## Au3Al2GaTe6 [Cm]
PBEsol results
theoretical E_gap: 0.00 eV